Calculated properties

* Au$_{3}$Li$_{2}$Cl$_{6}$ (C2/m), at 4.5 GPa: GGA-PBE cell volume per atom 20 Å³/atom
* TaGe (F-43m): GGA-PBE cell volume per atom 25 Å³/atom
* Ga$_{3}$Fe$_{14}$Sm$_{2}$C$_{2}$ (C2/m): GGA-PBE cell volume per atom 13 Å³/atom
* SrCaNF (R3m), +1% equibiaxial strain in (0001): PET-MAD-S 1.6 (machine-learned potential) cell volume per atom 17 Å³/atom